Computed values

PBE gives an ultrathin sheet of SnHf2S5O (remark: doubtful: it includes the strain energy of another functional's geometry) an E_mix (reference: Hf2SnS6 and Hf2SnO6 sheets of the same type) of 39.45 meV per atom. RPBE gives an ultrathin sheet of SnHf2SO5 (remark: doubtful: it includes the strain energy of another functional's geometry) an E_mix (reference: Hf2SnS6 and Hf2SnO6 sheets of the same type) of 42.91 meV per atom.